Relaxed structures from a DFT study of interstitial Si near the interface of SiO2 on Si(001) (model 3)

They can include metastable forms and reference structures, such as a clean host or a free molecule. Learned potentials proposed many of the starting structures, and made any amorphous part.

A periodic cell (H6O69Si134), relaxed in r2SCAN:
209
Lattice="10.8886 0 0 0 10.8886 0 0.5359 0.1607 30.0152" pbc="T T T"
O 2.823 8.191 0.13
O 8.325 2.708 0.222
Si 4.412 4.102 0.616
Si 1.669 7.1 0.583
Si 3.945 9.312 0.604
Si 1.304 1.275 0.697
Si 7.475 7.372 0.744
Si 9.156 9.096 0.723
Si 7.258 1.564 0.754
Si 9.443 3.772 0.811
Si 2.828 5.405 1.822
Si 0.105 8.207 1.947
Si 5.598 8.205 1.909
Si 2.853 0.033 1.954
Si 5.689 2.772 2.045
Si 8.336 5.513 1.954
Si 0.053 2.604 2.146
Si 8.314 10.844 2.071
Si 4.248 6.756 3.222
Si 4.248 1.382 3.321
Si 1.502 4.068 3.286
Si 1.469 9.568 3.321
Si 6.998 4.159 3.393
Si 9.73 6.789 3.353
Si 6.851 9.567 3.38
Si 9.636 1.267 3.498
Si 2.89 8.156 4.581
Si 2.868 2.737 4.677
Si 0.172 5.41 4.691
Si 5.567 5.469 4.706
Si 8.288 8.168 4.658
Si 5.567 0.047 4.754
Si 8.296 2.724 4.757
Si 0.155 10.848 4.788
Si 1.609 6.744 5.97
Si 4.193 9.518 6.022
Si 1.501 1.385 6.069
Si 6.956 1.362 6.141
Si 4.235 4.08 6.066
Si 9.691 4.076 6.073
Si 6.928 6.839 6.058
Si 9.652 9.479 6.071
Si 0.199 8.083 7.281
Si 0.144 2.732 7.448
Si 5.583 2.738 7.449
Si 2.894 5.435 7.441
Si 8.283 5.439 7.389
Si 5.546 8.19 7.416
Si 2.867 10.905 7.39
Si 8.343 10.841 7.507
Si 4.192 1.393 8.782
Si 9.649 1.417 8.838
Si 1.511 4.079 8.8
Si 6.937 4.108 8.813
Si 9.687 6.719 8.799
Si 4.228 6.824 8.818
Si 1.549 9.528 8.793
Si 6.843 9.565 8.818
Si 10.175 8.966 9.341
Si 5.51 0.066 10.16
Si 11.056 0.139 10.218
Si 2.879 2.747 10.164
Si 8.274 2.761 10.195
Si 11.04 5.397 10.167
Si 5.582 5.454 10.172
Si 8.107 8.128 10.171
Si 2.862 8.177 10.182
Si 6.849 1.425 11.539
Si 1.475 6.796 11.506
Si 4.186 9.595 11.54
Si 1.56 1.422 11.601
Si 4.235 4.101 11.551
Si 9.67 4.088 11.564
Si 6.893 6.77 11.632
Si 9.616 9.495 11.588
Si 8.153 10.879 12.835
Si 11.04 2.733 12.912
Si 2.884 5.469 12.893
Si 10.957 8.074 12.871
Si 5.543 8.234 12.867
Si 5.551 2.785 13
Si 8.325 5.442 12.964
Si 2.855 10.921 12.986
Si 9.576 1.315 14.092
Si 4.248 6.893 14.239
Si 1.42 9.434 14.159
Si 1.552 4.081 14.26
Si 6.865 9.533 14.292
Si 4.202 1.418 14.406
Si 6.96 4.153 14.376
Si 9.656 6.793 14.374
Si 10.868 10.753 15.403
Si 8.369 2.674 15.568
Si 11.091 5.397 15.638
Si 2.796 8.179 15.561
Si 5.752 5.764 15.67
Si 8.254 8.206 15.667
Si 5.568 10.911 15.714
Si 3.039 2.983 15.775
O 1.054 0.899 16.089
Si 10.103 3.644 16.82
Si 4.21 4.633 16.891
Si 1.782 6.567 16.933
Si 3.984 9.641 16.922
Si 9.4 9.762 16.938
Si 7.259 1.148 16.962
Si 0.817 2.004 17.251
O 2.333 2.603 17.266
Si 6.9 7.138 17.268
O 3.008 5.611 17.459
O 8.342 10.907 17.474
H 3.074 10.566 17.654
O 5.003 4.002 18.165
H 9.708 4.012 18.192
O 6.742 1.991 18.261
O 1.075 7.21 18.251
O 9.992 8.997 18.265
Si 5.37 8.541 18.4
O 11.198 1.182 18.551
Si 6.3 3.406 18.909
O 7.544 4.457 18.916
O 9.548 6.436 18.958
Si 10.607 7.673 18.984
Si 7.971 6.024 19.137
O 5.991 9.815 19.257
O 4.766 7.513 19.541
Si 10.917 1.21 20.139
O 5.838 3.131 20.416
O 9.326 1.151 20.498
O 11.018 8.104 20.487
O 0.665 2.582 20.674
O 7.703 6.322 20.726
Si 5.654 10.392 20.74
O 4.672 0.784 20.774
O 0.699 10.752 20.758
O 3.252 2.939 21.036
Si 4.555 7.659 21.147
Si 4.718 2.331 21.256
O 1.588 4.949 21.39
Si 10.934 9.423 21.422
O 7.04 10.875 21.391
O 3.027 7.256 21.486
Si 8.597 0.244 21.64
Si 1.773 3.33 21.572
O 4.916 9.192 21.553
O 9.358 9.706 21.69
O 5.505 6.667 21.989
Si 7.003 6.1 22.177
Si 2.325 6.056 22.312
O 6.988 4.541 22.639
O 5.216 2.503 22.79
O 0.807 9.154 22.812
O 8.75 0.989 23.058
O 1.497 2.825 23.078
O 3.473 5.231 23.104
O 1.337 6.665 23.427
O 7.707 6.956 23.359
Si 6.21 3.491 23.612
H 1.956 3.234 23.819
Si 0.67 8.033 23.965
O 10.02 7.725 24.248
Si 8.097 1.206 24.511
O 7.213 2.563 24.472
Si 3.92 5.116 24.642
O 5.343 4.364 24.664
Si 8.582 7.202 24.697
O 7.196 10.791 24.909
O 2.749 4.201 25.303
O 4.041 6.573 25.317
O 1.361 8.557 25.309
O 9.325 1.417 25.54
O 8.72 5.794 25.504
O 7.962 8.35 25.666
O 5.446 8.82 25.709
H 2.826 10.564 25.807
Si 6.893 9.544 25.911
O 0.766 2.682 26.154
Si 4.552 7.653 26.413
Si 2.153 9.416 26.425
Si 10.167 2.227 26.648
Si 2.044 3.558 26.607
O 9.366 3.601 26.985
Si 8.978 5.179 26.98
O 3.266 8.398 27.061
O 3.131 2.606 27.324
O 5.304 4.141 27.406
O 6.944 10.169 27.412
O 5.413 6.822 27.516
O 1.11 9.963 27.536
O 1.647 4.775 27.583
O 5.389 1.434 27.711
O 10.197 6.026 27.666
O 7.616 5.355 27.825
O 10.373 1.193 27.887
Si 4.585 2.805 27.997
Si 6.032 5.434 28.087
Si 6.162 0.221 28.473
Si 0.587 5.527 28.539
Si 11.042 10.76 28.565
O 9.93 9.735 29.162
O 1.381 6.731 29.269
H 7.727 7.293 29.326
O 5.101 10.184 29.276
O 7.217 0.921 29.469
O 4.438 3.091 29.587
O 10.914 4.45 29.595
H 2.355 2.379 29.717
O 5.771 5.349 29.692
O 0.985 0.311 29.875

A periodic cell (H6O69Si134), relaxed in r2SCAN:
209
Lattice="10.8886 0 0 0 10.8886 0 0.5359 0.1607 30.0152" pbc="T T T"
O 2.824 8.221 0.131
O 8.328 2.741 0.226
Si 4.409 4.135 0.616
Si 1.667 7.13 0.584
Si 3.942 9.345 0.606
Si 1.299 1.321 0.693
Si 7.474 7.425 0.735
Si 9.159 9.139 0.729
Si 7.259 1.597 0.754
Si 9.444 3.809 0.813
Si 2.83 5.441 1.829
Si 2.842 0.071 1.946
Si 8.341 5.569 1.936
Si 0.107 8.243 1.949
Si 5.599 8.245 1.914
Si 5.691 2.809 2.041
Si 8.315 10.885 2.081
Si 0.057 2.651 2.154
Si 4.249 6.798 3.228
Si 4.236 1.422 3.306
Si 1.5 4.117 3.305
Si 1.469 9.604 3.324
Si 7 4.227 3.363
Si 9.734 6.828 3.361
Si 6.854 9.603 3.389
Si 9.641 1.312 3.507
Si 2.891 8.194 4.59
Si 5.547 0.089 4.739
Si 2.867 2.768 4.679
Si 8.316 2.825 4.722
Si 0.193 5.479 4.72
Si 5.572 5.508 4.707
Si 8.297 8.207 4.671
Si 0.149 10.875 4.798
Si 6.917 1.498 6.04
Si 1.586 6.849 6.024
Si 4.191 9.557 6.035
Si 1.507 1.401 6.075
Si 4.221 4.13 6.061
Si 9.706 4.14 6.096
Si 6.944 6.869 6.067
Si 9.625 9.538 6.105
Si 8.25 0.107 7.376
Si 0.153 2.753 7.447
Si 5.569 2.791 7.441
Si 2.885 5.482 7.438
Si 8.294 5.49 7.434
Si 0.175 8.177 7.381
Si 5.559 8.216 7.415
Si 2.851 10.911 7.424
Si 9.792 6.762 8.74
Si 6.814 9.697 8.734
Si 4.204 1.403 8.772
Si 9.648 1.397 8.792
Si 1.552 4.07 8.8
Si 6.959 4.117 8.815
Si 4.247 6.839 8.819
Si 1.504 9.523 8.782
Si 8.929 9 9.335
Si 11.03 10.904 10.116
Si 5.496 0.081 10.177
Si 2.896 2.734 10.171
Si 8.291 2.738 10.189
Si 11.047 5.37 10.16
Si 5.614 5.469 10.18
Si 2.85 8.173 10.168
Si 9.022 7.334 11.041
Si 1.524 1.359 11.512
Si 6.84 1.432 11.544
Si 1.522 6.733 11.501
Si 4.165 9.582 11.532
Si 4.253 4.096 11.55
Si 9.652 4.079 11.575
Si 9.639 9.655 11.554
Si 6.894 6.716 11.721
Si 10.862 7.955 12.78
Si 8.12 10.871 12.833
Si 11.043 2.684 12.863
Si 2.898 5.43 12.904
Si 5.532 8.23 12.862
Si 5.523 2.753 13.012
Si 2.793 10.88 12.959
Si 8.246 5.311 13.052
Si 9.572 1.289 14.078
Si 1.343 9.358 14.102
Si 1.541 4.032 14.239
Si 4.248 6.866 14.236
Si 6.858 9.506 14.296
Si 4.162 1.362 14.381
Si 9.611 6.707 14.381
Si 6.913 4.05 14.467
Si 10.839 10.704 15.385
Si 2.751 8.133 15.529
Si 8.36 2.591 15.604
Si 11.076 5.339 15.633
Si 5.731 5.731 15.689
Si 8.242 8.155 15.662
Si 5.541 10.879 15.709
Si 3.031 2.939 15.757
O 1.042 0.829 16.078
Si 10.097 3.583 16.824
Si 4.187 4.591 16.892
Si 1.761 6.518 16.927
Si 3.943 9.597 16.892
Si 9.38 9.712 16.934
Si 7.24 1.083 16.987
Si 0.815 1.942 17.235
O 2.328 2.543 17.244
Si 6.88 7.112 17.273
O 2.978 5.557 17.462
O 8.299 10.821 17.498
H 3.043 10.527 17.631
O 4.987 3.951 18.159
H 9.716 3.953 18.2
O 1.064 7.164 18.248
O 6.734 1.949 18.278
O 9.991 8.955 18.255
Si 5.333 8.516 18.386
O 11.205 1.138 18.548
Si 6.289 3.371 18.908
O 7.529 4.429 18.908
O 9.537 6.398 18.956
Si 10.599 7.634 18.983
Si 7.957 5.996 19.134
O 5.935 9.806 19.233
O 4.735 7.492 19.533
Si 10.919 1.18 20.135
O 5.831 3.113 20.42
O 9.326 1.121 20.484
O 11.005 8.076 20.485
O 0.664 2.553 20.672
O 7.69 6.306 20.72
Si 5.633 10.374 20.728
O 4.66 0.771 20.789
O 0.699 10.723 20.758
O 3.245 2.932 21.042
Si 4.533 7.642 21.139
Si 4.71 2.32 21.264
O 1.569 4.929 21.401
Si 10.929 9.396 21.421
O 7.036 10.838 21.358
O 3.006 7.241 21.485
O 4.9 9.173 21.544
Si 8.588 0.223 21.627
Si 1.763 3.31 21.575
O 9.356 9.688 21.698
O 5.488 6.652 21.978
Si 6.988 6.093 22.172
Si 2.31 6.04 22.317
O 6.98 4.535 22.634
O 5.209 2.499 22.798
O 0.808 9.13 22.809
O 8.723 0.987 23.036
O 1.489 2.802 23.081
O 3.468 5.223 23.101
O 1.329 6.647 23.442
O 7.682 6.956 23.356
Si 6.204 3.491 23.612
H 1.944 3.218 23.821
Si 0.657 8.018 23.969
O 10.001 7.717 24.229
Si 8.097 1.214 24.499
O 7.212 2.569 24.473
Si 3.92 5.124 24.64
O 5.341 4.37 24.664
Si 8.564 7.205 24.69
O 7.199 10.802 24.909
O 2.75 4.215 25.307
O 4.045 6.587 25.304
O 1.326 8.549 25.322
O 9.337 1.436 25.512
O 8.704 5.802 25.504
O 7.954 8.359 25.66
O 5.441 8.841 25.707
H 2.803 10.558 25.775
Si 6.89 9.558 25.911
O 0.765 2.706 26.155
Si 4.548 7.668 26.403
Si 2.138 9.42 26.417
Si 10.164 2.245 26.633
Si 2.045 3.578 26.611
O 9.355 3.613 26.976
Si 8.973 5.193 26.98
O 3.258 8.407 27.049
O 3.132 2.624 27.328
O 5.304 4.163 27.407
O 6.943 10.188 27.411
O 5.414 6.841 27.505
O 1.116 9.985 27.54
O 1.653 4.799 27.585
O 5.394 1.459 27.715
O 10.198 6.038 27.659
O 7.617 5.373 27.835
O 10.362 1.208 27.869
Si 4.586 2.829 28
Si 6.031 5.458 28.086
Si 6.167 0.245 28.474
Si 0.589 5.551 28.537
Si 11.042 10.789 28.56
O 9.933 9.766 29.164
O 1.378 6.756 29.27
H 7.724 7.35 29.316
O 5.104 10.212 29.278
O 7.224 0.945 29.47
O 4.437 3.12 29.589
O 10.918 4.472 29.593
H 2.349 2.426 29.713
O 5.763 5.383 29.69
O 0.975 0.362 29.869

A periodic cell (H6O69Si134, charge +1, net moment 1 μB), relaxed in r2SCAN:
209
Lattice="10.8886 0 0 0 10.8886 0 0.5359 0.1607 30.0152" pbc="T T T"
O 2.82 8.197 0.134
O 8.327 2.713 0.226
Si 4.403 4.106 0.606
Si 1.663 7.105 0.573
Si 3.941 9.318 0.601
Si 1.291 1.283 0.694
Si 7.257 1.567 0.741
Si 7.46 7.375 0.742
Si 9.15 9.095 0.714
Si 9.444 3.778 0.81
Si 2.819 5.413 1.813
Si 2.84 0.036 1.949
Si 8.331 5.52 1.948
Si 0.099 8.207 1.945
Si 5.587 8.209 1.916
Si 5.684 2.773 2.03
Si 8.313 10.845 2.059
Si 0.053 2.619 2.156
Si 4.222 6.761 3.225
Si 4.237 1.39 3.303
Si 1.495 4.096 3.291
Si 1.464 9.568 3.323
Si 6.99 4.165 3.375
Si 9.725 6.792 3.354
Si 6.857 9.569 3.374
Si 9.638 1.259 3.489
Si 2.864 8.154 4.606
Si 5.555 0.048 4.73
Si 8.297 2.729 4.727
Si 2.866 2.753 4.659
Si 0.171 5.434 4.715
Si 5.55 5.468 4.686
Si 8.289 8.169 4.662
Si 0.154 10.844 4.793
Si 1.5 1.402 6.048
Si 1.553 6.796 6.043
Si 6.91 6.837 6.035
Si 4.208 9.512 6.017
Si 6.923 1.396 6.096
Si 4.216 4.097 6.058
Si 9.695 4.056 6.062
Si 9.625 9.507 6.091
Si 2.915 0.067 7.343
Si 8.228 5.382 7.333
Si 5.568 2.753 7.44
Si 2.879 5.45 7.444
Si 0.135 8.149 7.391
Si 5.565 8.188 7.426
Si 8.291 10.902 7.442
Si 0.146 2.719 7.459
Si 9.618 6.652 8.723
Si 1.606 9.591 8.729
Si 4.218 1.39 8.79
Si 9.637 1.373 8.817
Si 1.524 4.068 8.8
Si 6.935 4.085 8.82
Si 4.242 6.812 8.815
Si 6.903 9.573 8.796
Si 10.724 8.432 9.917
Si 8.249 8.168 10.12
Si 2.88 2.728 10.173
Si 8.29 2.738 10.197
Si 11.024 5.38 10.152
Si 5.601 5.456 10.18
Si 2.884 8.189 10.168
Si 5.542 10.934 10.16
Si 11.007 10.916 10.179
Si 1.525 1.366 11.549
Si 6.839 1.437 11.547
Si 1.469 6.803 11.499
Si 4.196 9.598 11.543
Si 4.239 4.1 11.552
Si 9.667 4.082 11.568
Si 6.958 6.809 11.571
Si 9.54 9.569 11.66
Si 5.568 8.226 12.841
Si 11.051 2.716 12.888
Si 2.898 5.458 12.894
Si 8.324 5.452 12.95
Si 10.94 8.092 12.885
Si 8.104 10.931 12.904
Si 5.544 2.796 13.007
Si 2.85 10.925 12.971
Si 9.59 1.333 14.108
Si 1.56 4.066 14.246
Si 4.271 6.885 14.221
Si 1.431 9.44 14.157
Si 6.847 9.521 14.313
Si 4.194 1.421 14.401
Si 6.961 4.166 14.372
Si 9.65 6.788 14.378
Si 10.875 10.753 15.409
Si 2.813 8.171 15.541
Si 8.371 2.692 15.575
Si 11.098 5.386 15.623
Si 5.758 5.769 15.674
Si 8.254 8.203 15.675
Si 5.551 10.915 15.72
Si 3.04 2.984 15.778
O 1.058 0.907 16.083
Si 10.111 3.648 16.828
Si 4.213 4.636 16.892
Si 1.784 6.567 16.918
Si 3.973 9.636 16.924
Si 9.401 9.766 16.941
Si 7.254 1.156 16.959
Si 0.821 2.001 17.259
O 2.336 2.603 17.266
Si 6.901 7.139 17.279
O 3.008 5.614 17.448
O 8.339 10.914 17.456
H 3.043 10.553 17.638
O 5.009 4.01 18.161
H 9.719 4.034 18.194
O 1.067 7.223 18.219
O 6.74 1.999 18.254
O 9.986 9.004 18.265
Si 5.364 8.543 18.406
O 11.197 1.173 18.548
Si 6.303 3.412 18.914
O 7.549 4.459 18.912
O 9.552 6.441 18.953
Si 10.611 7.68 18.982
Si 7.978 6.023 19.148
O 5.981 9.825 19.248
O 4.76 7.513 19.537
Si 10.921 1.21 20.142
O 5.839 3.134 20.416
O 9.33 1.149 20.496
O 11.035 8.111 20.478
O 0.67 2.588 20.658
O 7.711 6.322 20.731
Si 5.653 10.396 20.74
O 4.673 0.788 20.772
O 0.708 10.755 20.76
O 3.252 2.947 21.029
Si 4.551 7.659 21.148
Si 4.715 2.335 21.258
O 1.584 4.953 21.393
Si 10.943 9.425 21.424
O 7.045 10.87 21.38
O 3.025 7.257 21.485
O 4.917 9.192 21.547
Si 8.601 0.241 21.639
Si 1.773 3.334 21.567
O 9.365 9.703 21.682
O 5.505 6.665 21.98
Si 7.001 6.1 22.182
Si 2.324 6.057 22.317
O 6.987 4.54 22.639
O 5.213 2.506 22.791
O 0.811 9.152 22.815
O 8.749 0.984 23.056
O 1.494 2.817 23.068
O 3.474 5.23 23.102
O 1.344 6.668 23.438
O 7.697 6.958 23.365
Si 6.209 3.492 23.613
H 1.952 3.221 23.813
Si 0.668 8.034 23.971
O 10.016 7.721 24.241
Si 8.093 1.204 24.508
O 7.212 2.562 24.471
Si 3.918 5.114 24.642
O 5.343 4.366 24.668
Si 8.58 7.202 24.698
O 7.191 10.79 24.905
O 2.748 4.195 25.3
O 4.032 6.57 25.321
O 1.341 8.564 25.323
O 9.318 1.414 25.542
O 8.718 5.796 25.508
O 7.963 8.351 25.669
O 5.444 8.817 25.702
H 2.816 10.57 25.802
Si 6.889 9.543 25.904
O 0.757 2.682 26.152
Si 4.546 7.655 26.408
Si 2.15 9.423 26.426
Si 10.159 2.227 26.646
Si 2.036 3.558 26.601
O 9.36 3.601 26.992
Si 8.969 5.178 26.982
O 3.265 8.405 27.06
O 3.118 2.605 27.329
O 5.291 4.145 27.41
O 6.935 10.168 27.409
O 5.405 6.827 27.518
O 1.638 4.777 27.577
O 1.125 9.974 27.557
O 5.383 1.438 27.715
O 10.182 6.024 27.682
O 7.607 5.353 27.829
O 10.365 1.196 27.89
Si 4.573 2.808 27.994
Si 6.023 5.439 28.082
Si 6.16 0.224 28.465
Si 0.583 5.529 28.534
Si 11.035 10.766 28.566
O 9.927 9.729 29.157
O 1.377 6.736 29.264
H 7.708 7.291 29.326
O 5.104 10.193 29.285
O 7.22 0.922 29.462
O 4.424 3.092 29.588
O 10.928 4.456 29.609
H 2.344 2.377 29.707
O 5.761 5.355 29.692
O 0.948 0.322 29.9

A periodic cell (H6O69Si134, charge +1, net moment 1 μB), relaxed in r2SCAN:
209
Lattice="10.8886 0 0 0 10.8886 0 0.5359 0.1607 30.0152" pbc="T T T"
O 2.817 8.198 0.135
O 8.327 2.712 0.224
Si 4.395 4.111 0.605
Si 1.658 7.108 0.574
Si 3.934 9.322 0.602
Si 1.282 1.288 0.692
Si 7.255 1.568 0.739
Si 7.448 7.384 0.742
Si 9.135 9.104 0.716
Si 9.438 3.784 0.808
Si 2.817 5.417 1.821
Si 2.832 0.042 1.946
Si 8.322 5.527 1.943
Si 0.089 8.218 1.933
Si 5.577 8.216 1.922
Si 5.68 2.773 2.02
Si 8.3 10.851 2.072
Si 0.046 2.626 2.155
Si 4.219 6.767 3.236
Si 4.237 1.393 3.296
Si 1.491 4.095 3.298
Si 9.717 6.805 3.343
Si 1.449 9.575 3.313
Si 6.982 4.163 3.365
Si 6.84 9.575 3.386
Si 9.629 1.274 3.495
Si 2.84 8.157 4.6
Si 5.531 0.048 4.743
Si 2.872 2.748 4.658
Si 8.293 2.747 4.734
Si 0.167 5.455 4.702
Si 5.554 5.462 4.687
Si 8.279 8.176 4.662
Si 0.144 10.856 4.791
Si 1.531 1.373 6.048
Si 1.522 6.822 6.049
Si 6.941 6.804 6.037
Si 4.15 9.531 6.022
Si 6.895 1.422 6.09
Si 4.21 4.102 6.06
Si 9.675 4.11 6.056
Si 9.642 9.489 6.087
Si 5.495 8.118 7.341
Si 0.212 2.793 7.367
Si 2.865 5.465 7.434
Si 8.299 5.45 7.421
Si 0.133 8.15 7.423
Si 2.839 10.89 7.434
Si 8.292 10.903 7.405
Si 5.554 2.765 7.453
Si 6.771 9.504 8.734
Si 4.183 1.392 8.777
Si 9.717 1.5 8.757
Si 1.52 4.104 8.816
Si 6.933 4.118 8.806
Si 4.207 6.815 8.833
Si 9.687 6.785 8.782
Si 1.478 9.512 8.788
Si 8.537 10.627 9.938
Si 8.3 8.127 10.12
Si 2.869 2.738 10.173
Si 8.293 2.778 10.187
Si 11.023 5.426 10.163
Si 5.593 5.465 10.18
Si 2.839 8.19 10.181
Si 5.5 10.933 10.152
Si 11.046 10.87 10.179
Si 1.523 1.365 11.546
Si 6.902 1.374 11.534
Si 1.532 6.74 11.522
Si 4.179 9.583 11.545
Si 4.255 4.084 11.553
Si 9.683 4.099 11.569
Si 6.957 6.815 11.567
Si 9.703 9.407 11.65
Si 5.575 8.226 12.84
Si 11.057 2.713 12.885
Si 2.924 5.432 12.913
Si 8.323 5.446 12.95
Si 11.044 7.981 12.932
Si 8.221 10.825 12.857
Si 5.568 2.773 12.997
Si 2.856 10.923 12.974
Si 9.603 1.315 14.096
Si 4.285 6.882 14.227
Si 1.453 9.432 14.168
Si 1.57 4.049 14.254
Si 6.882 9.511 14.295
Si 4.211 1.412 14.398
Si 6.965 4.153 14.369
Si 9.657 6.754 14.392
Si 10.885 10.742 15.408
Si 8.379 2.673 15.559
Si 11.109 5.363 15.638
Si 2.831 8.166 15.555
Si 5.77 5.757 15.676
Si 8.269 8.188 15.675
Si 5.579 10.904 15.701
Si 3.057 2.967 15.782
O 1.079 0.881 16.089
Si 10.119 3.617 16.825
Si 4.224 4.624 16.894
Si 1.795 6.557 16.926
Si 4.005 9.633 16.918
Si 9.411 9.754 16.94
Si 7.267 1.146 16.952
Si 0.836 1.979 17.26
O 2.348 2.588 17.268
Si 6.916 7.126 17.281
O 3.019 5.602 17.451
O 8.35 10.902 17.455
H 3.084 10.562 17.63
O 6.752 1.99 18.246
O 5.022 4.002 18.164
H 9.715 3.993 18.191
O 1.081 7.212 18.229
O 9.998 8.991 18.263
Si 5.384 8.539 18.407
O 11.211 1.155 18.551
Si 6.317 3.4 18.912
O 7.563 4.447 18.913
O 9.565 6.428 18.956
Si 10.621 7.669 18.986
Si 7.991 6.012 19.149
O 6 9.817 19.254
O 4.767 7.511 19.534
Si 10.93 1.203 20.145
O 5.854 3.119 20.414
O 9.338 1.145 20.496
O 11.039 8.104 20.483
O 0.679 2.582 20.655
O 7.719 6.314 20.731
Si 5.661 10.392 20.742
O 4.677 0.781 20.77
O 0.714 10.749 20.768
O 3.262 2.947 21.018
Si 4.557 7.656 21.144
Si 4.722 2.329 21.253
O 1.59 4.949 21.39
Si 10.945 9.418 21.428
O 7.049 10.872 21.386
O 3.029 7.254 21.481
O 4.923 9.187 21.547
Si 8.607 0.238 21.64
Si 1.783 3.33 21.561
O 9.366 9.698 21.681
O 5.51 6.66 21.975
Si 7.005 6.095 22.18
Si 2.329 6.054 22.314
O 6.988 4.537 22.639
O 5.213 2.503 22.788
O 0.808 9.147 22.821
O 8.758 0.981 23.057
O 1.51 2.81 23.062
O 3.481 5.229 23.099
O 1.349 6.664 23.436
O 7.699 6.956 23.362
Si 6.209 3.488 23.612
H 1.963 3.218 23.808
Si 0.669 8.025 23.974
O 10.018 7.707 24.246
Si 8.097 1.202 24.506
O 7.214 2.558 24.468
Si 3.921 5.113 24.639
O 5.342 4.359 24.668
Si 8.578 7.198 24.699
O 7.193 10.789 24.903
O 2.745 4.202 25.298
O 4.038 6.57 25.316
O 1.341 8.555 25.328
O 9.319 1.413 25.543
O 8.706 5.791 25.511
O 7.962 8.35 25.667
O 5.443 8.819 25.7
H 2.806 10.568 25.811
Si 6.889 9.542 25.902
O 0.757 2.686 26.147
Si 4.548 7.655 26.406
Si 2.145 9.416 26.433
Si 10.161 2.229 26.644
Si 2.037 3.56 26.597
O 9.358 3.6 26.993
Si 8.967 5.177 26.984
O 3.266 8.401 27.061
O 3.121 2.605 27.32
O 5.295 4.145 27.41
O 6.932 10.168 27.406
O 5.41 6.827 27.514
O 1.641 4.774 27.58
O 1.118 9.961 27.566
O 5.383 1.441 27.722
O 10.185 6.024 27.675
O 7.61 5.353 27.84
O 10.372 1.198 27.887
Si 4.571 2.81 27.994
Si 6.024 5.44 28.084
Si 6.16 0.223 28.466
Si 0.583 5.53 28.532
Si 11.03 10.765 28.568
O 9.91 9.741 29.16
O 1.378 6.735 29.263
H 7.691 7.306 29.327
O 5.103 10.193 29.287
O 7.225 0.916 29.462
O 4.41 3.101 29.586
O 10.922 4.46 29.607
H 2.33 2.38 29.699
O 5.754 5.36 29.693
O 0.942 0.321 29.903
